{"formula": "tetragonal InBN2", "sg": "P-4m2", "xc": "LAK", "me* [m_e]": 0.19}
{"formula": "defect chalcopyrite cadmium gallium telluride", "xc": "r²SCAN", "me* [m_e]": 0.14}
{"formula": "α-aluminium phosphate", "case": "pressurized to 5 GPa", "xc": "RPBE", "me* [m_e]": 0.50}
{"formula": "monoclinic ordered Cd0.5Mg0.5Cl2", "sg": "C2/m", "xc": "BLYP+D3", "me* [m_e]": 0.47}
{"formula": "rhombohedral Zn2ZrTiO6", "sg": "R3", "xc": "PBE", "remark": "doubtful", "me* [m_e]": 3.25}
{"formula": "K2Ge2Cl3Br3", "sg": "P-4m2", "xc": "PBEsol", "remark": "doubtful: the gap is so narrow that the bands may be inverted", "me* [m_e]": 0.07}
{"formula": "cubic MgZnSc4O8", "sg": "F-43m", "xc": "PBEsol", "me* [m_e]": 0.56}
{"formula": "orthorhombic BaSrZr2O6", "sg": "Pmm2", "xc": "PBEsol", "me* [m_e]": 0.57}
{"formula": "orthorhombic ordered Ga0.8Al0.2As", "sg": "Imm2", "case": "under uniaxial strain of -1.5% in the [100] direction", "xc": "PBEsol", "me* [m_e]": 0.04}
{"formula": "18R-zinc sulphide", "case": "under uniaxial strain of -0.5% in the [0001] direction", "xc": "WC", "me* [m_e]": 0.17, "experimental value": "unstrained ZnS (phase not stated): electron mass 0.28 m_e (at Γ)"}
{"formula": "K2PdCl4", "sg": "P4/mmm", "case": "+2.4% biaxial strain in the (100) plane", "xc": "PBEsol", "me* [m_e]": 1.02}
{"formula": "monoclinic Al6Se7", "sg": "P21/m", "case": "in the unit cell of In6Se7", "xc": "PBE", "me* [m_e]": 0.36}
{"formula": "rhombohedral Mg2TiSiO6", "sg": "R3", "xc": "PBEsol", "remark": "doubtful", "me* [m_e]": 4.38}
{"formula": "tetragonal BST50", "sg": "I4mm", "case": "under uniaxial strain of +3% in the [100] direction", "xc": "PBEsol", "me* [m_e]": 0.57}
{"formula": "trigonal Al4TeSe2S", "sg": "P3m1", "xc": "PBE+D3(BJ)", "me* [m_e]": 0.47}
{"formula": "tetragonal BaPbZr2O6", "sg": "P4/mmm", "case": "+1% isotropic strain within the (001) plane", "xc": "LDA", "remark": "doubtful", "me* [m_e]": 0.52}
{"formula": "orthorhombic CsGeI2Br", "sg": "Pmmm", "case": "+1% isotropic strain within the (001) plane", "xc": "PBE", "me* [m_e]": 0.22}
{"formula": "rhombohedral ordered Ge1.5Si1.5N4", "sg": "R-3m", "xc": "RPBE", "me* [m_e]": 0.33}
{"formula": "orthorhombic CaZn3O4", "sg": "Amm2", "xc": "LDA", "me* [m_e]": 0.24}
{"formula": "trigonal ordered Mg0.5Zn0.5O", "sg": "P3m1", "case": "under uniaxial strain of -1.5% in the [11-20] direction", "xc": "PBE", "me* [m_e]": 0.27}
{"formula": "rhombohedral TaRuCN", "sg": "R3m", "xc": "WC", "remark": "doubtful: the gap is so narrow that the bands may be inverted", "me* [m_e]": 0.56}
{"formula": "rhombohedral Sc2AlN3", "sg": "R3", "xc": "PBEsol", "me* [m_e]": 0.59}
{"formula": "monoclinic Na3LiNb4O12", "sg": "C2", "case": "+1.5% isotropic strain within the (001) plane", "xc": "r²SCAN+D3(BJ)-ATM", "me* [m_e]": 3.34}
{"formula": "monoclinic MgSbF5", "sg": "P21/c", "case": "+1.6% isotropic strain within the (010) plane", "xc": "r²SCAN", "me* [m_e]": 0.91}
{"formula": "rhombohedral SrAl2HfO6", "sg": "R32", "xc": "r²SCAN", "me* [m_e]": 0.72}
{"formula": "Mg2Pb2Se3Te", "sg": "P3m1", "xc": "LDA", "me* [m_e]": 0.65}
{"formula": "monoclinic HfSSe", "sg": "C2/m", "case": "shear strain of +2.4% between the [010] and [100] directions", "xc": "PBE+D3(BJ)", "me* [m_e]": 0.42}
{"formula": "monoclinic Mg3SeTe2", "sg": "C2/m", "xc": "PBEsol", "remark": "doubtful", "me* [m_e]": 0.24}
{"formula": "orthorhombic Zr3N2O3", "sg": "Cmc21", "case": "-0.75% isotropic strain within the (001) plane", "xc": "PBE", "me* [m_e]": 1.20}
{"formula": "beta-germanium nitride", "sg": "P63/m", "case": "under uniaxial strain of +2.25% in the [1-100] direction", "xc": "PBEsol", "me* [m_e]": 0.24}
{"formula": "orthorhombic Ba3Ti2SnO9", "sg": "Cmmm", "case": "uniaxially strained by +2.4% along [100], zero transverse strain", "xc": "r²SCAN", "me* [m_e]": 2.18}
{"formula": "Pb4SSeTe2", "sg": "Pmm2", "case": "+0.8% biaxial strain in the (001) plane", "xc": "PBEsol", "remark": "doubtful: the gap is so narrow that the bands may be inverted", "me* [m_e]": 0.18}